Ag1 Li3 Pd4 Zr4 in Imm2 by PET-OMat-S (machine-learned potential) → V/N 17.6 Å3/atom